Simulation summary

| compound | space group | case | theory | remark | ΔE relative to the P3m1 ordered structure (20% unlike pairs) [meV/atom] |
|---|---|---|---|---|---|
| trigonal SnSSe | P3m1 | P3m1 order with 10% unlike pairs | LDA (VWN) | doubtful: it includes the strain energy of another functional's geometry | -0.020 |